Calculated properties

Formula & Space group & System & Theory & Remark & Highest-frequency Γ mode without LO–TO splitting [cm-1] \\
\hline
ZnCd2Se3 & P3m1 & -3% uniaxial strain along [0001], other dimensions held & Stillinger-Weber (force field) & without LO-TO splitting & 324 \\
ScZrSi$_2$Bi$_2$ & P4mm & - & r²SCAN & without LO-TO splitting & 309 \\
NbCu$_3$ & P4/nmm & - & HSE06 & without LO-TO splitting & 238 \\
IF & Cmcm & - & HSE06+D3 & without LO-TO splitting & 501 \\
Rb$_2$Li$_4$PSb & Pmm2 & - & PBEsol+D4 & without LO-TO splitting & 456 \\
In$_2$Te$_3$ & P2$_1$/m & - & GGA-PBEsol & without LO-TO splitting & 190 \\
Ni3C & R-3c & - & r²SCAN & without LO-TO splitting & 686 \\
CdHgS$_2$ & I$\bar{4}$2d & - & SevenNet-0+D3(BJ) (machine-learned potential) & without LO-TO splitting & 277 \\